Sc4AlGa3O12 (space group R3); DFT (PBE) (remark: doubtful: it includes the strain energy of another functional's geometry); formation energy referenced to the R32 phases of ScAlO3 and ScGaO3 0.153 meV atom⁻¹